Calculations on the initial uptake of (2,4-dimethylpentadienyl)(ethylcyclopentadienyl)ruthenium with no inhibitor on clean ruthenium (0001) versus OH-terminated amorphous Al2O3 (7.2 OH/nm²) (under 10 Pa of precursor) with transition-state theory on rev-vdW-DF2//r2SCAN+rVV10 (no better than guessing on published processes) (remark: this method missed its lab check on sticking probabilities; first steps on ideal surfaces, not a film's selectivity; one patch of a glass that a learned potential made; the slab has a lower form; this approach missed its lab check on selectivity; uptake on Ru(0001) may be too high) yield a log10 of the uptake rate on Ru(0001) over that on Al2O3 (150 °C) of 9.9, a log10 of the uptake rate on Ru(0001) over that on Al2O3 (250 °C) of 9.2 and a log10 of the uptake rate on Ru(0001) over that on Al2O3 (350 °C) of 8.8.